Computed values

According to r²SCAN, a Ga atom (bonded to 4 O; 3.13 Å from the defect) at interstitial H (charge +1; as a hydroxyl; nearest metals Ga at 2.4 Å, In at 2.6 Å, In at 2.8 Å, Zn at 2.9 Å and Ga at 3.1 Å) in InGaZnO4 (amorphous, quench rate = 270 K/ps) (remark: not checked against measurements; a learned potential made the glass; without the cell's charged background, about 0.2 eV higher per unit of positive charge; with the core hole its sign may differ) has an initial-state Ga 1s binding-energy shift (relative to its element's mean in the defect-free film) of -0.28 eV and an initial-state Ga 1s binding-energy shift (relative to the same atom without the defect) of 0.04 eV.

At the r²SCAN level, a Ga atom (bonded to 5 O; to 4 O without the defect; 3.62 Å from the defect) at an O vacancy holding one H (charge -1; as H on metal; the missing O was bonded to 3 Ga; nearest metals Ga at 1.5 Å, Ga at 1.7 Å, Ga at 2.2 Å, Ga at 2.9 Å and Ga at 3.4 Å) in amorphous Ga2O3 (remark: not checked against measurements; a learned potential made the glass; metals trap two of the electrons, and in HSE06 such forms are almost never as stable as charge +1; includes a lasting rearrangement of the glass; without the cell's charged background, about 0.2 eV higher per unit of positive charge; with the core hole its sign may differ) shows an initial-state Ga 1s binding-energy shift (relative to its element's mean in the defect-free film) of -0.15 eV and an initial-state Ga 1s binding-energy shift (relative to the same atom without the defect) of -0.09 eV.